DFT results

formula	space group	method	computed least direct gap [eV]	density [g/cm³]	energy above competing phases [meV/atom]
As$_{2}$GaLiNa$_{2}$	No. 64	HSE	1.47	3.64	-68